First-principles data

the gas-phase dissociative ionization e⁻ + i-C3F7CN → CF3CF(CF2)CN + F⁺ + 2 e⁻, parent molecule: heptafluoroisobutyronitrile; B2GP-PLYP-D3(BJ)//ωB97X-D3(BJ) (remark: this method's mean absolute error is over its lab check's limit); thermochemical threshold energy at 0 K: 22.54 eV
gas-phase dissociative ionization e⁻ + AlMe(NMe3) → AlMe⁺ + NMe3 + 2 e⁻; r²SCAN-D4//ωB97X-D3(BJ) (remark: not checked against measurements); thermochemical threshold energy at 0 K: 8.16 eV
reaction BFI(g) + e⁻ → BI(g) + F⁻(g); PBE0-D3(BJ)//ωB97X-D3(BJ) (remark: not checked against measurements); thermochemical threshold energy at 0 K: 2.59 eV
the gas-phase dissociative ionization e⁻ + ZrMeF3 → ZrF3⁺ + CH3 + 2 e⁻; r²SCAN-D4//ωB97X-D3(BJ) (remark: not checked against measurements); thermochemical threshold energy at 0 K: 10.82 eV
the gas-phase dissociative ionization e⁻ + SiF2(NHtBu) → SiF(NHtBu) + F⁺ + 2 e⁻; PBE0-D3(BJ)//ωB97X-D3(BJ) (remark: not checked against measurements); thermochemical threshold energy at 0 K: 21.97 eV
SiH2⁻ + PH3⁺ ion-pair channel of gas-phase SiH2(PH3) under electron impact; PBE0-D3(BJ)//ωB97X-D3(BJ) (remark: not checked against measurements); thermochemical threshold energy at 0 K: 9.70 eV
gas-phase EI fragmentation ReO3Br + e⁻ → [ReO2Br]⁺ + O + 2e⁻; CCSD(T)//ωB97X-D3(BJ) (remark: not checked against measurements; some of this molecule's thresholds have a large triples correction); thermochemical threshold energy at 0 K: 15.54 eV
the gas-phase dissociative ionization e⁻ + Mo(CF3)F5 → MoF5 + CF3⁺ + 2 e⁻; PBE0-D3(BJ)//ωB97X-D3(BJ) (remark: not checked against measurements); thermochemical threshold energy at 0 K: 9.88 eV
the gas-phase dissociative electron attachment e⁻ + Se(CF3)Cl → Se(CF3)⁻ + Cl; CCSD(T)//ωB97X-D3(BJ) (remark: not checked against measurements); thermochemical threshold energy at 0 K: -0.40 eV
reaction BClI2(g) + e⁻ → BI2(g) + Cl⁻(g); r²SCAN-D4//ωB97X-D3(BJ) (remark: not checked against measurements); thermochemical threshold energy at 0 K: 1.23 eV
LaS(g) + e⁻ → La⁻(g) + S(g); PBE0-D3(BJ)//ωB97X-D3(BJ) (remark: not checked against measurements; an atom's spin-orbit lowering may be too small); thermochemical threshold energy at 0 K: 5.36 eV
gas-phase EI fragmentation GeH(NH2)2 + e⁻ → [Ge(NH2)2]⁺ + H + 2e⁻; CCSD(T)//ωB97X-D3(BJ) (remark: not checked against measurements); thermochemical threshold energy at 0 K: 9.89 eV